Computed values

O-deficient site (V_O) with 2 F added, close to the a-HfO₂/a-InGaZn₄O₇ interface (a-InGaZn₄O₇ side of interface 1, d = 1.8 Å) was studied in DFT (r2SCAN) (remark: one site in one model; a lower structure may be missing; not checked against measurements), where its E_b (positive = bound) vs. 2 isolated interstitial F atoms 6.1 Å into a-InGaZn₄O₇, E_F at the VBM of a-InGaZn₄O₇ equals 0.95 eV, its interstitial-F binding energy (positive if bound) relative to 2 separate F_i 6.1 Å into amorphous InGaZn₄O₇, Fermi energy at the a-InGaZn₄O₇ gap center equals 0.95 eV and its E_bind (>0 if bound) with respect to 2 separate F_i at 6.1 Å inside a-InGaZn₄O₇, E_F at the a-InGaZn₄O₇ conduction-band minimum equals 0.95 eV.